Computed values

formula  space group  theory  result
trigonal Ga2SbN2As  P3m1  DFT-PBEsol  bulk modulus 90 GPa
Sc2ZnGeO6  R3  optB86b-vdW  formation energy from the elements -2.74 eV/atom
cubic InNiRhCd  F-43m  MS-B86bl  average volume per atom 15.8 Å³ per atom
YAuGa  P63/mmc  HSEsol  average volume per atom 20.3 Å³ per atom